Q: What does PBEsol with spin–orbit coupling + Landauer transport give for F at the Σ = 9 (221)[1-10] symmetric tilt grain boundary in fcc Ir (substituted for Ir, areal solute concentration 2.25 atoms/nm²) (remark: the same calculation in r2SCAN missed its lab check on pure metals' clean boundaries; may not be converged)?
A: The excess specific resistance relative to the clean boundary is 0.024 fΩ m², the area-specific resistance is 0.695 fΩ m², the mean electron reflection probability is 56.6 % and the conductance per area from the Landauer formula is 0.8133 ×10¹⁵ S/m².